{"compound": "C2H8ClN5O", "space_group": "P-1", "system": "-1.5% uniaxial strain along [001]", "method": "rVV10", "theoretical bandgap energy [eV]": 4.18}
{"compound": "trigonal Pb5MgSe3Te3", "space_group": "P3m1, no. 156", "method": "HSE06", "theoretical bandgap energy [eV]": 0.83}
{"compound": "tetragonal WCo2Ni", "space_group": "P4/mmm, no. 123", "system": "+2.4% uniaxial strain parallel to [001]", "method": "BEEF-vdW", "theoretical bandgap energy [eV]": 0.00}
{"compound": "Ni3AlZn2Ga", "space_group": "C2/m", "system": "-2.4% biaxial strain in the (010) plane, other dimensions held", "method": "vdW-DF-cx", "theoretical bandgap energy [eV]": 0.00}